Calculated properties

Q: What does r2SCAN+rVV10 give for HfSn<sub>4</sub>Se<sub>10</sub> [P-3m1, No. 164] (-0.5% equibiaxial strain in (0001))?
A: The calculated min. direct gap is 1.216 eV.

Q: What does r2SCANh give for ordered Mg<sub>0.4</sub>Cd<sub>0.2</sub>Zn<sub>0.4</sub>Se [I-4m2, No. 119] (uniaxial ε_[100] = +3.6%, ε<sub>⊥</sub> = 0)?
A: The calculated min. direct gap is 2.440 eV.

Task: estimate the r2SCAN+D3(BJ) result for C<sub>12</sub>H<sub>12</sub>O<sub>4</sub> [C2/m, No. 12] (under 3 GPa pressure).
Answer: calculated min. direct gap 4.585 eV

Task: estimate the r2SCAN+D4 result for ordered In<sub>0.4</sub>Ga<sub>0.6</sub>P [Imm2, No. 44] (+1.6% equibiaxial strain in (100)).
Answer: calculated min. direct gap 1.315 eV
Experimentally, In0.4Ga0.6P (alloy, F-43m) has a band gap of 1.85 eV (approximate, 30-35 nm film made by In ion implantation into GaP(111) and annealing).

Q: What does GLLB-SC give for Pb3STe2 [Immm] (+1.5% biaxial strain in the (010) plane)?
A: The calculated min. direct gap is 1.208 eV.

Task: estimate the evGW0@r2SCAN result for potassium hexafluorophosphate [R-3, No. 148] (+3.6% shear deformation between [0001] and [11-20]) (remark: doubtful: the cell may not be fully relaxed).
Answer: calculated min. direct gap 13.17 eV

Q: What does DFT (r2SCAN) give for CaMgTi<sub>4</sub>O<sub>10</sub> [Amm2, No. 38] (-0.5% uniaxial deformation along [001])?
A: The calculated min. direct gap is 3.246 eV.

Q: What does DFT-PBEsol give for ordered In<sub>0.5</sub>Al<sub>0.5</sub>P<sub>0.5</sub>As<sub>0.5</sub> [Pmm2, No. 25] (under 3 GPa pressure)?
A: The calculated min. direct gap is 1.252 eV.

Task: estimate the evGW@r2SCAN result for SiSb<sub>4</sub>Se<sub>7</sub> [P-3m1, No. 164] (remark: doubtful).
Answer: calculated min. direct gap 0.260 eV

Q: What does hybrid DFT (HSE06) give for ordered AgCNTe<sub>0.5</sub>Se<sub>0.5</sub> [P3m1, No. 156]?
A: The calculated min. direct gap is 2.248 eV.

Task: estimate the GW (G0W0 from r2SCAN) result for C<sub>5</sub>H<sub>6</sub>N<sub>2</sub>O<sub>5</sub> [P-1, No. 2].
Answer: calculated min. direct gap 5.350 eV

Q: What does hybrid DFT (HSE06) give for Ag<sub>2</sub>ZnSiTe<sub>4</sub> [I-4, No. 82]?
A: The calculated min. direct gap is 1.563 eV.